{"compound": "hexagonal TiCrAs", "space_group": "P-62m, No. 189", "method": "PBEsol+DMFT", "calculated E_g [eV]": 0.00}
{"compound": "tetragonal YFeCd5", "space_group": "P4/mmm, No. 123", "system": "+0.8% (110) biaxial strain", "method": "HSE06", "remark": "not the ground state", "calculated E_g [eV]": 0.00}
{"compound": "LiNbO3-type ZnGeO3", "space_group": "R3c", "system": "-1.6% biaxial strain in the (11-20) plane", "method": "HSE06", "calculated E_g [eV]": 3.87}
{"compound": "triclinic LiB3S5", "space_group": "P1, No. 1", "method": "PBEsol", "calculated E_g [eV]": 2.27}
{"compound": "orthorhombic Ag2Ge4O9", "space_group": "Pca2_1, No. 29", "method": "HSE06", "calculated E_g [eV]": 2.14}
{"compound": "tetragonal Pt3Ni5", "space_group": "I-4m2, No. 119", "method": "HSE06", "remark": "doubtful: the cell isn't fully relaxed", "calculated E_g [eV]": 0.00}
{"compound": "tetragonal CsNa2AgO2", "space_group": "I4/mmm, No. 139", "method": "r2SCANh", "calculated E_g [eV]": 3.03}
{"compound": "tetragonal ZrTiPt2Pd4", "space_group": "P4/mmm, No. 123", "method": "rev-vdW-DF2", "calculated E_g [eV]": 0.00}
{"compound": "tetragonal Al2Co", "space_group": "I4_1/amd, No. 141", "method": "SG4", "calculated E_g [eV]": 0.00}
{"compound": "2H-CuAlO2", "space_group": "P63/mmc", "system": "+1.6% uniaxial strain along [11-20]", "method": "PBEsol", "calculated E_g [eV]": 1.88}
{"compound": "monoclinic AgZn2AlSe4", "space_group": "Pm, No. 6", "method": "revM11", "calculated E_g [eV]": 5.75}
{"compound": "tetragonal MgSc2Ir", "space_group": "P4/mmm, No. 123", "system": "under biaxial strain of +1% in the (110) plane, other dimensions fixed", "method": "HSE12s", "calculated E_g [eV]": 0.00}
{"compound": "monoclinic K4Sn4As2SbP", "space_group": "Cm, No. 8", "system": "fixed K4Pb4As2SbP cell", "method": "HSE06", "calculated E_g [eV]": 0.54}
{"compound": "orthorhombic GaAlB6N8", "space_group": "Pmm2, No. 25", "system": "at 1 GPa", "method": "HSE06", "calculated E_g [eV]": 3.55}
{"compound": "tetragonal CaFeIrGe2", "space_group": "I-4m2, No. 119", "system": "+1.5% (100) biaxial strain", "method": "HISS", "calculated E_g [eV]": 0.00}
{"compound": "hexagonal CoPd5", "space_group": "P-6m2, No. 187", "method": "MVS", "calculated E_g [eV]": 0.00}